Calculated properties

Crystal & System & Method & Remark & Mean length of the bonds involved in the stretch [angstrom] \\
\hline
α-quartz SiO2(10-10) with 7.6 vicinal silanols per nm² & band of the O-H stretch of hydrogen-bonded OH bonded to Hf and Si (the lower in wavenumber of 2 such; one mode per cell) at the reacting site after the step O-H* + HfCl4 → O-HfCl3* + HCl, 1.3 nm² cell & rev-vdW-DF2 & the product may have lower forms & 1.000 \\
(0001) face of beta-Si$_3$N$_4$ carrying 6.0 NH$_2$ sites and 6.0 NH sites per nm² & band of the N-H stretch of weakly hydrogen-bonded NH2 bonded to Si (one mode per cell) at the reacting site before the step N-HfCl2(NH2)* + NH3 → N-HfCl(NH2)2* + HCl (earlier: HfCl4 binds at N-H and loses Cl as HCl, then NH3 replaces the grafted group's Cl with NH2, releasing HCl), slab model with a cell area of 1.5 nm² & rev-vdW-DF2 & - & 1.031 \\